1. monoclinic gallium oxide, Fe incorporated on the Ga sublattice, octahedral Ga site, charge +2, 3 unpaired electrons, no free-carrier scattering, 1e20 defects/cm³: r2SCAN + T-matrix and Boltzmann transport (remark: this method missed its lab check on dopants that give free carriers; leaves out scattering by the defect's spin or reorientation; the change in the bonds probably reaches beyond the atoms calculated; the longest shear waves are probably too slow) mean inverse phonon lifetime at 1 THz from the defect mass difference alone 0.0031 ns⁻¹